Computed values

optB88-vdW//rev-vdW-DF2 run on SiH3 adsorbed on Co/Si-terminated CoSi(100) precovered with 1.9 (EtCp) per nm², slab area 1.56 × 10⁻¹⁴ cm² per cell (remark: the same calculation in rev-vdW-DF2 missed its lab check on clean surfaces) finished: formation energy relative to SiH4(g) and H2(g) = -1.17 eV
HISS run on O vacancy near the interface of nitrided SiO2 on 4H-SiC(11-20), site in the amorphous SiO2 film, 2.6 Å off interface 1, CN = 2 (Si) (remark: one site in one model; shallow levels aren't counted) finished: most stable charge state from the VBM to the CBM of 4H-SiC = 0.00 e
r2SCAN molecular dynamics run on bare amorphous Al2O3, one impact of a neutral 5 eV H atom, incident along the normal, on a line that passes 0.79 Å from O 0.6 Å below the top and 0.88 Å from Al 1.2 Å below the top, slab at 0 K, depths below the host's highest atom, negative above it (remark: one trajectory, not a mean; a learned potential made the glass) finished: projectile depth at 12.9 fs = 0.02 angstrom, projectile depth at 15.3 fs = -0.33 angstrom, projectile depth at 17.7 fs = -0.69 angstrom, projectile depth at 20 fs = -1.06 angstrom, projectile depth at 22.3 fs = -1.43 angstrom
harmonic transition-state theory on rev-vdW-DF2 run on cleavage of Al(C2H5)2Br* into Al(C2H5)2* + Br* on a D0₂₃ ZrAl3(110) slab terminated by Al (remark: this method missed its lab check on barriers; a reactant or product has no intact minimum) finished: log₁₀ of the forward rate constant kf (s⁻¹) at 200 °C = 11.6, log₁₀ of the forward rate constant kf (s⁻¹) at 300 °C = 11.7, log₁₀ of the forward rate constant kf (s⁻¹) at 400 °C = 11.7, log10 of the reactive sticking probability at 300 °C = 0.0